{"formula": "α-cristobalite SiO2(101) with 4.9 single silanols per nm²", "case": "C atom (in C2H6AlO; bonded to 3 H and C) of the adsorbed product of the step O-AlEt2* + H2O → O-AlEt(OH)* + C2H6 (earlier: AlEt3 monomer binds at O-H and loses Et as C2H6), coverage 0.61 per nm²", "xc": "r2SCAN ΔSCF on r2SCAN+rVV10 geometries", "remark": "its lab check passed, but had no case like this; the product may have lower forms", "C 1s core-level binding energy (CLBE, from the surface's pre-adsorption vacuum level, aligned to one measured peak) [eV]": 289.80}
{"formula": "0.25 ML O(hcp)/Ru(0001)-(2×2)", "case": "C atom (bonded to H, C and N, and to Ru of the surface; one of 2 alike) of intact adsorbed 1,3-dimethylimidazol-2-ylidene, areal coverage of 0.99 per square nanometer", "xc": "RPBE ΔSCF on r2SCAN+rVV10 geometries", "remark": "its lab check passed, but had no case like this; a bond of the surface opens", "C 1s binding energy (referenced to the Fermi level, calibrated to one measured line) [eV]": 285.46}
{"formula": "bare monoclinic HfO2(-111)", "case": "C atom (in C4F5; bonded to 2 C and F) of reacted hexafluorobutadiene (split into C4F5 (on Hf and O) and F (on Hf)), coverage 0.76 per nm²", "xc": "HSE06 ΔSCF on r2SCAN+rVV10 geometries", "remark": "its lab check passed, but had no case like this; other products may be lower; less sure, as electrons probably drifted into a level that the hole pulls down", "C 1s core-level binding energy (CLBE, from the surface's pre-adsorption vacuum level, aligned to one measured peak) [eV]": 293.50}
{"formula": "bare GaAs (110) substrate", "case": "C atom (in C2H5Zn; bonded to 3 H and C) of reacted ZnEt2 (split into C2H5Zn (on As) and C2H5 (on Ga)), areal coverage of 0.74 per square nanometer", "xc": "PBEsol ΔSCF on r2SCAN+rVV10 geometries", "remark": "its lab check passed, but had no case like this; other products may be lower", "C 1s core-level binding energy (CLBE, from the surface's pre-adsorption vacuum level, aligned to one measured peak) [eV]": 289.31}
{"formula": "hydroxylated α-Al2O3(0001) termination with 15.3 μ-OH/nm²", "case": "C atom (in C8H10O2Ru; bonded to 3 H and C; one of 2 alike) of the adsorbed product of the step Ru(dmbd)(CO)3 → Ru(dmbd)(CO)2* + CO (dmbd = 2,3-dimethylbutadiene), areal coverage of 0.73 per square nanometer", "xc": "r2SCAN ΔSCF on r2SCAN+rVV10 geometries", "remark": "its lab check passed, but had no case like this; the product may have lower forms", "C 1s core-level binding energy (CLBE, from the surface's pre-adsorption vacuum level, aligned to one measured peak) [eV]": 289.84}
{"formula": "Mo(110) (clean surface)", "case": "C atom (in C2H5; bonded to 2 H and C, and to 3 Mo of the surface) of reacted EtI (split into C2H5 (on Mo) and I (on Mo)), areal coverage of 0.89 per square nanometer", "xc": "PBEsol ΔSCF on r2SCAN+rVV10 geometries", "remark": "its lab check passed, but had no case like this; other products may be lower", "C 1s binding energy (referenced to the Fermi level, calibrated to one measured line) [eV]": 284.81}
{"formula": "Cl–Si(100)(2×1) with one Si–Cl bond per dimer atom", "case": "C atom (in C2H6Al; bonded to 3 H and Al; one of 2 alike) of reacted AlMe3 (split into C2H6AlCl (with Cl from the slab, with no bond to the surface) and CH3 (on Si)), areal coverage of 0.85 per square nanometer", "xc": "PBEsol ΔSCF on r2SCAN+rVV10 geometries", "remark": "its lab check passed, but had no case like this; other products may be lower", "C 1s core-level binding energy (CLBE, from the surface's pre-adsorption vacuum level, aligned to one measured peak) [eV]": 288.90}
{"formula": "gaseous hexafluoroacetylacetone (enol) (Hhfac)", "case": "C atom (bonded to O and 2 C; C-O 1.31 Å, C-C 1.36 to 1.52 Å), isolated, in vacuum", "xc": "HSE06 ΔSCF on r2SCAN+rVV10 geometries", "C 1s BE (vs. E_vac, one-point calibration to experiment) [eV]": 294.48, "XPS chemical shift of C 1s vs. C bonded to 4 H in CH4(g) [eV]": 3.64}